Compound & Method & Remark & Reaction energy (each species adsorbed separately) [eV] \\
\hline
reaction Ru(EtCp)* → Ru(cyclo[C(CHCH3)CHCHCHCH])* + H* on Ru(0001) & optB88-vdW//rev-vdW-DF2 & this method puts whole depositions too far uphill & 0.09 \\
the reaction MoCp2Cl2* + Al* → MoCp2Cl* + AlCl* on Mo(110) & r²SCAN+rVV10//rev-vdW-DF2 & this method puts whole depositions too far uphill & -3.11 \\